{"compound": "rhombohedral Hg2Mg3S2Se3", "space_group": "#160", "method": "PET-OMat-S (machine-learned potential)", "ΔEf [eV atom⁻¹]": -0.83}
{"compound": "orthorhombic InCuO", "space_group": "#67", "method": "DFT (PBE)", "remark": "doubtful: it relaxed to a cell whose proportions differ from the given one's by over 8%", "ΔEf [eV atom⁻¹]": -0.44}
{"compound": "orthorhombic MnFePtCo5", "space_group": "#47", "method": "SevenNet-0 (machine-learned potential)", "ΔEf [eV atom⁻¹]": -0.04}
{"compound": "Au3Ag2In2Sn3", "space_group": "Pm", "method": "optB88-vdW", "remark": "doubtful: it includes the strain energy of another functional's geometry", "ΔEf [eV atom⁻¹]": 0.04}
{"compound": "monoclinic TaSiC2", "space_group": "#6", "method": "r2SCAN meta-GGA", "remark": "doubtful: it includes the strain energy of another functional's geometry", "ΔEf [eV atom⁻¹]": -0.02}
{"compound": "tetragonal HfW2ZrN2", "space_group": "#99", "method": "DFT-LDA", "ΔEf [eV atom⁻¹]": -0.79}
{"compound": "triclinic KNiGa3O6", "space_group": "#2", "method": "PBE+U", "ΔEf [eV atom⁻¹]": -1.98}
{"compound": "tetragonal Sr3Ti2ZrO9", "space_group": "#123", "method": "SevenNet-l3i5 (machine-learned potential)", "ΔEf [eV atom⁻¹]": -3.14}